First-principles data

the study of a defect in DD-RSH-CAM (with r2SCAN+rVV10's lattice and size correction) predicts that sodium at an interstitial site in 2H-gallium(II) sulfide has a defect's donor level by DD-RSH-CAM, below the conduction-band bottom of 0.34 eV, a defect's acceptor level by DD-RSH-CAM, above the valence-band top of 2.42 eV and a defect's deepest level by DD-RSH-CAM, from the nearer band edge of 0.34 eV.

the study of a defect in DD-RSH-CAM (with r2SCAN+rVV10's lattice and size correction) gives the oxygen self-interstitial in triclinic Cd$_{4}$Te$_{6}$O$_{13}$Cl$_{6}$ [P$\bar{1}$] a defect's donor level by DD-RSH-CAM, below the conduction-band bottom of 4.00 eV.

the study of a defect in DD-RSH-CAM (with r2SCAN+rVV10's lattice and size correction) predicts that zinc at an interstitial site in monoclinic tritin octafluoride (Sn$_{3}$F$_{8}$) [P2$_{1}$/c] has a defect's donor level by DD-RSH-CAM, below the conduction-band bottom of 2.94 eV and a defect's deepest level by DD-RSH-CAM, from the nearer band edge of 2.94 eV.

the study of a defect in DD-RSH-CAM (on r2SCAN+rVV10's structures) gives sulfur on the aluminum site in orthorhombic Al$_{4}$ZnS$_{7}$ [Pmn2$_{1}$] a defect's donor level by DD-RSH-CAM, below the conduction-band bottom of 3.94 eV, a defect's acceptor level by DD-RSH-CAM, above the valence-band top of 1.28 eV and a defect's deepest level by DD-RSH-CAM, from the nearer band edge of 2.05 eV.

the study of a defect in DD-RSH-CAM (with r2SCAN+rVV10's lattice and size correction) predicts that magnesium at an interstitial site in cubic BeCd$_{3}$Te$_{4}$ [P$\bar{4}$3m] has a defect's donor level by DD-RSH-CAM, below the conduction-band bottom of 0.39 eV and a defect's deepest level by DD-RSH-CAM, from the nearer band edge of 0.39 eV.

the study of a defect in DD-RSH-CAM (with r2SCAN's lattice and size correction) predicts that iron at an interstitial site in monoclinic ordered MgGeAs$_{1.5}$P$_{0.5}$ [C2] has a defect's donor level by DD-RSH-CAM, below the conduction-band bottom of 0.31 eV, a defect's acceptor level by DD-RSH-CAM, above the valence-band top of 1.93 eV and a defect's deepest level by DD-RSH-CAM, from the nearer band edge of 0.67 eV.

the study of a defect in DD-RSH-CAM (with r2SCAN's lattice and size correction) predicts that rhodium at an interstitial site in cubic ordered Ge$_{0.125}$Si$_{0.875}$ [P$\bar{4}$3m] has a defect's donor level by DD-RSH-CAM, below the conduction-band bottom of 0.68 eV, a defect's acceptor level by DD-RSH-CAM, above the valence-band top of 0.65 eV and a defect's deepest level by DD-RSH-CAM, from the nearer band edge of 0.30 eV.

the study of a defect in DD-RSH-CAM (with r2SCAN+rVV10's lattice and size correction) predicts that a zinc atom occupying an indium lattice site in orthorhombic In$_{2}$BaTe$_{4}$ [Cccm] has a defect's donor level by DD-RSH-CAM, below the conduction-band bottom of 1.38 eV, a defect's acceptor level by DD-RSH-CAM, above the valence-band top of 0.60 eV and a defect's deepest level by DD-RSH-CAM, from the nearer band edge of 0.60 eV.

the study of a defect in DD-RSH-CAM (with r2SCAN+rVV10's lattice and size correction) gives arsenic on the indium site in monoclinic In$_{3}$AsP$_{2}$ [Cc] a defect's donor level by DD-RSH-CAM, below the conduction-band bottom of 0.16 eV and a defect's deepest level by DD-RSH-CAM, from the nearer band edge of 0.45 eV.

the study of a defect in DD-RSH-CAM (in r2SCAN's lattice) predicts that interstitial F in BaZn2O3 [Immm] has a defect's donor level by DD-RSH-CAM, below the conduction-band bottom of 3.38 eV, a defect's acceptor level by DD-RSH-CAM, above the valence-band top of 1.66 eV and a defect's deepest level by DD-RSH-CAM, from the nearer band edge of 1.66 eV.

a hydrogen-like model (on r2SCAN+rVV10's band mass) gives sodium at an interstitial site in orthorhombic ZnCd$_{2}$Se$_{3}$ [Imm2] (remark: a hydrogen-like estimate) a defect's donor level by DD-RSH-CAM, below the conduction-band bottom of 0.02 eV and a defect's deepest level by DD-RSH-CAM, from the nearer band edge of 0.02 eV.

the study of a defect in DD-RSH-CAM (with r2SCAN+rVV10's lattice and size correction) predicts that selenium at an interstitial site in monoclinic CdHg$_{2}$S$_{3}$ [Cc] has a defect's donor level by DD-RSH-CAM, below the conduction-band bottom of 0.14 eV and a defect's deepest level by DD-RSH-CAM, from the nearer band edge of 0.51 eV.